Computed values

r2SCAN meta-GGA gives In3Al2GaP3As3 (Cm) a calculated minimum direct energy gap of 1.522 eV.